Formula	System	Method	Remark	Result
a shorted capacitor of wurtzite AlN (0001) between Pt(111) electrodes	8 cation planes thick, fcc Pt strained to fit the film, abrupt single-domain model, with 1 N added for each outermost cation at its top interface, polarized toward the top interface	r²SCAN+rVV10	not checked against measurements; an electrode reconstructed; an electrode reconstructed in the reference capacitor	change in electron barrier height at the top interface relative to the stoichiometric interface -1.17 eV
amorphous In-Zn oxide (In:Zn = 1:5)	O atom (bonded to 4 Zn; 3.46 Å from the defect) at interstitial H (charge -1; as H on metal; nearest metals Zn at 1.7 Å, Zn at 1.7 Å, Zn at 1.9 Å, Zn at 3.1 Å and Zn at 3.2 Å)	HSE06 on r²SCAN geometries	such values missed their lab check; a learned potential made the glass; usually not the lowest form at this charge; the sign means little, as η is near 1	nuclear quadrupole coupling constant C_Q of ¹⁷O -2.16 MHz